gallium(III) telluride (Ga2Te3) (Imm2), at 300 K; r2SCAN+rVV10; frequency below which heat is carried (50%) 39 cm-1; frequency below which heat is carried (90%) 73 cm-1
BrCl3K2Pd (Amm2), at 300 K; r2SCAN+rVV10; frequency below which heat is carried (50%) 32 cm-1; frequency below which heat is carried (90%) 94 cm-1
Al3GaSb4 (P-43m), at 600 K; r2SCAN+rVV10; frequency below which heat is carried (50%) 39 cm-1; frequency below which heat is carried (90%) 87 cm-1
Se4SrY2 (Cmcm), at 600 K; r2SCAN+rVV10; frequency below which heat is carried (50%) 54 cm-1; frequency below which heat is carried (90%) 165 cm-1
Be3Mn4Si3O12Se (P-43n), at 600 K; r2SCAN+U; frequency below which heat is carried (50%) 51 cm-1; frequency below which heat is carried (90%) 152 cm-1
CdMgP4Si2 (I-4), at 300 K; DFT-r2SCAN; frequency below which heat is carried (50%) 41 cm-1; frequency below which heat is carried (90%) 157 cm-1
CuFe2Rh3S8 (R3m), at 300 K; DFT-r2SCAN; frequency below which heat is carried (50%) 49 cm-1; frequency below which heat is carried (90%) 99 cm-1
CdI2-type silicon disulfide (P-3m1), at 600 K; r2SCAN+rVV10; frequency below which heat is carried (50%) 131 cm-1; frequency below which heat is carried (90%) 290 cm-1